| Formula | Space group | System | Method | Remark | Formation energy [eV] |
|---|---|---|---|---|---|
| Pb₃SnS₃Se | R3m | neutral Pb-on-Se antisite (Pb_Se), 32-atom cell, chemical potentials of the pure elements | r2SCAN | - | 3.2 |
| NaCaLuH6 | P-6 | neutral Na-on-Ca antisite, 54-atom cell, from the pure elements | MACE-MPA-0 (machine-learned potential) | - | 1.4 |
| Cd5Hg3Te8 | P-4 | neutral Cd vacancy (site 2 of 4), 32-atom cell, from the pure elements | MS0 | doubtful: it includes the strain energy of another functional's geometry | 2.6 |
| Nb₅S₂ | P1̄ | neutral interstitial C atom (Cᵢ), supercell size: 28 atoms, chemical potential limit: S-rich | r2SCAN+D3(BJ) | - | -0.7 |
| Sr₃Mg₂In₉ | C2/m | neutral vacancy on the Mg sublattice (V_Mg), 28-atom cell, chemical potentials of the pure elements | r2SCAN | - | 0.4 |
| VCoPt14 | P4/mmm | neutral B interstitial, 32-atom cell, from the pure elements | LDA | doubtful: it includes the strain energy of another functional's geometry | -0.7 |
| CrRu₂Co | P4/mmm | neutral Ru-on-Co antisite (Ru_Co), 32-atom cell, chemical potentials of the pure elements | PBEsol | - | 0.3 |
| YRh₂Pt | C2/m | neutral vacancy on the Pt sublattice (V_Pt) (site 2 of 2), 36-atom cell, chemical potentials of the pure elements | r2SCAN | - | 1.9 |